1. interstitial H in amorphous Ga-Zn oxide (Ga:Zn = 2:1), 168-atom sample no. 7: HISS (remark: a learned potential made the glass; the activation energy is too high, to judge by measurements) long-range migration barrier from the deepest site (charge +1) 1.44 eV